Calculated properties

## Ni2LaMgSi2 (C2/m)
DFT-LDA results
near-Fermi-level density of states (DOS, window half-width ≈ 0.4 eV): 0.590 states/eV per atom